Computed values

ZrNiGe2 [P4/nmm], (103) surface, no spin
functional: PBEsol
workfunction: 4.4 eV

Cr2Rh3 [I4/mmm], (001) surface
functional: r2SCAN
workfunction: 4.6 eV

YWN2 [Pnma], (012) surface
functional: r2SCAN
workfunction: 3.7 eV

(2-1-16)-oriented rhombohedral N1 O1 Zr6 surface [No. 148]
functional: r2SCAN
workfunction: 3.2 eV

V8C7 [P4332], (100) surface
functional: PBEsol
workfunction: 4.2 eV

(001)-oriented orthorhombic Al1 Cu1 Pt3 surface [No. 63]
functional: r2SCAN
workfunction: 5.1 eV

Nb3C [Pmmn], (210) surface
functional: r2SCAN
workfunction: 3.9 eV

(021)-oriented orthorhombic Ge1 Sn1 Th1 surface [No. 63]
functional: r²SCAN+rVV10
workfunction: 4.4 eV

(11-2)-oriented monoclinic Ca1 Si2 Zn2 surface [No. 12]
functional: r²SCAN+rVV10
workfunction: 4.1 eV

(110)-oriented cubic Al1 Co2 Sn1 surface [No. 225]
functional: r2SCAN
workfunction: 4.6 eV

Rh2ZrGa [I4/mmm], (112) surface
functional: r2SCAN
workfunction: 4.2 eV

(20-1)-oriented monoclinic Nb2 Se4 V1 surface [No. 12]
functional: r²SCAN+rVV10
workfunction: 4.7 eV

(12-32)-oriented rhombohedral Al3 Au1 Hf2 surface [No. 166]
functional: r2SCAN
workfunction: 4.1 eV

(101)-oriented tetragonal Ge1 H1 La1 Ni1 surface [No. 129], nonmagnetic calculation
functional: r2SCAN
workfunction: 3.9 eV

La2SnSb [Cmcm], (111) surface
functional: PBEsol
workfunction: 3.6 eV

(331)-oriented cubic Nb1 Tc2 Ti1 surface [No. 225]
functional: r2SCAN
workfunction: 4.2 eV

(103)-oriented tetragonal Al1 Fe1 Mn1 surface [No. 129]
functional: r2SCAN
workfunction: 4.6 eV

La6Sn3O2 [Cmmm], (111) surface
functional: r2SCAN
workfunction: 2.5 eV

Tb2Ni2Sn [P4/mbm], (201) surface, no spin
functional: r2SCAN
workfunction: 3.6 eV

(22-1)-oriented monoclinic La2 Sn1 Te1 surface [No. 15]
functional: r²SCAN+rVV10
workfunction: 3.5 eV

(10-10)-oriented hexagonal Mo1 P1 Zr1 surface [No. 189]
functional: r2SCAN
workfunction: 3.7 eV

(10-1)-oriented monoclinic Nb2 O6 Sc1 surface [No. 14]
functional: r2SCAN
workfunction: 4.4 eV

(10-10)-oriented alpha-Ti3SiC2 surface
functional: r2SCAN
workfunction: 4.0 eV
measured: Ti3SiC2 (P63/mmc): work function 5.07 eV

(001)-oriented monoclinic C2 Hf4 N1 surface [No. 12]
functional: r2SCAN
workfunction: 4.3 eV